Computed values

fluorinated m-HfO2(-111) at a coverage of 18.3 F atoms nm⁻², C atom (bonded to 4 C) of intact adsorbed dicobalt hexacarbonyl tert-butylacetylene, areal coverage of 0.76 per square nanometer
functional: r2SCAN ΔSCF on r2SCAN+rVV10 geometries
remark: not checked against measurements; the surface is metastable, as it has a lower form; a bond of the surface opens
initial-state part of the C 1s shift (relative to C bonded to 4 C in gaseous CCTBA): 0.79 eV

hydroxylated α-Al2O3 (0001) facet with bridge-bonded OH at a surface concentration of 15.3/nm², C atom (in C2CoO2; bonded to O and Co; one of 2 alike) of the adsorbed product of the step O-H* + CoCp(CO)2 → O-Co(CO)2* + CpH, areal coverage of 0.73 per square nanometer
functional: r2SCAN ΔSCF on r2SCAN+rVV10 geometries
remark: not checked against measurements; the product may have lower forms
initial-state part of the C 1s shift (relative to C bonded to O and Co in gaseous CoCp(CO)2): -0.71 eV

bare (100)-oriented copper surface, C atom (in C6H18N3Ti; bonded to 3 H and N; one of 6 alike) of the adsorbed product of the step Ti(NMe2)4 → Ti(NMe2)3* + NMe2*, areal coverage of 0.99 per square nanometer
functional: r2SCAN ΔSCF on r2SCAN+rVV10 geometries
remark: not checked against measurements; the product may have lower forms
initial-state part of the C 1s shift (relative to C bonded to 3 H and N in gaseous Ti(NMe2)4, a mean over 8 such atoms, after adding the adsorbate-free surface's work function): 1.50 eV

hydroxyl-covered MgO(111) bearing 13.1 bridge-bonded OH per nm², C atom (in C5H7O2, which has no bond to the surface; bonded to O and 2 C; one of 2 alike) of reacted acetylacetone (enol) (split into C5H7O2 (with no bond to the surface) and H (on O)), areal coverage of 1.09 per square nanometer
functional: r2SCAN ΔSCF on r2SCAN+rVV10 geometries
remark: not checked against measurements; other products may be lower
initial-state part of the C 1s shift (relative to C bonded to O and 2 C in gaseous Hacac, C-O 1.25 Å, C-C 1.43 to 1.50 Å): -1.69 eV